Computed values

When a C atom (bonded to 2 H, O and C) of intact adsorbed BuOH on dried amorphous SiO2, with strained, exposed Si and 1.4 free OH per nm² (coverage 0.69 per nm²) is calculated with PBEsol ΔSCF on r2SCAN+rVV10 geometries (remark: its lab check passed, but had no case like this; one small patch, and a learned potential made the glass; the surface is metastable, as it has a lower form), the C 1s core-electron binding energy (CEBE) from the adsorbate-free substrate's vacuum level on a scale anchored to one measured line is 293.13 eV.

We ran PBEsol ΔSCF on r2SCAN+rVV10 geometries on a C atom (bonded to H and 2 C) of intact adsorbed hexafluoroacetylacetone (enol) on Ru(0001), with a quarter layer of O in hcp hollows (2×2) (coverage 0.99 per nm²) (remark: its lab check passed, but had no case like this) and found that its C 1s binding energy (referenced to the Fermi level, calibrated to one measured line) is 284.21 eV.